[SevenNet-0 (machine-learned potential)] MgZn2O3 (Imm2), (0 1 0)-oriented surface, 4.8 Å thick: surface energy per unit area = 0.9 J/m2